Crystal; Space group; System; Functional; Result
2H-MoTe₂; -; electrons as charge carriers; HSE06 with spin–orbit coupling; highest power factor over relaxation time (with a coefficient of at least 100 microvolt per K, 300 K) 23 ×10¹⁰ W/(m K² s)
TlZrF₅; P2₁/c; electrons as charge carriers; HSE06 with spin–orbit coupling; "highest power factor over relaxation time (300 K) 10 ×10¹⁰ W/(m K² s); highest power factor over relaxation time (600 K) 27 ×10¹⁰ W/(m K² s); highest power factor over relaxation time (900 K) 39 ×10¹⁰ W/(m K² s)"